Q: What does r²SCAN+rVV10 give for a zero-bias junction of w-Al0.67Sc0.33N(0001) with Ti-terminated TiN(111) on both sides (8 cation planes thick, ordered alloy with zigzag chains of the rarer cation, rock-salt TiN strained to fit the film, abrupt single-domain model, polarized from bottom to top, with one added N atom in the layer of cation plane 2 from the bottom, one per 55 Å², neutral cell, planes counted from the interface that the polarization points away from) (remark: not checked against measurements; the electrode is strained by up to 5.6%)?
A: The defect-induced band shift relative to the Fermi level in cation plane 7 is 0.08 eV and the defect-induced band shift relative to the Fermi level in cation plane 8 is 0.04 eV.